First-principles data

When the third transition state in the aqueous cleavage of the Si-O bond of Si(OH)3-OH by HF (3 further explicit waters, etchant at 1 mol/L, associative path; at this point: Si-O breaks) is calculated with ωB97M-V/SMD//B3LYP-D4, the Si-O Wiberg bond order (bond to the leaving group) is 0.21, the intrinsic atomic orbital charge on the central Si is 1.95 e and the intrinsic atomic orbital charge on the leaving O is -0.76 e.